First-principles data

1. amorphous-phase SiO2, reaction Si-O + H2O → Si-OH + H-O of one molecule with one Si-O bond, bond with min. ETS among those tested: r²SCAN+rVV10 (remark: barely checked against measurements; a learned potential made the glass; probably about 0.2 eV too low, to judge by coupled cluster on molecules; the attacked bond doesn't fully break) energy barrier relative to the most stable pre-reaction complex at the bond 0.79 eV